Calculated properties

Task: estimate the r2SCAN result for substitutional phosphorus on the aluminum site in sapphire (alumina) (defect charge -4, C1 point symmetry).
Answer: shortest P–O bond length at the defect 1.809 angstrom and net spin magnetic moment 0 μB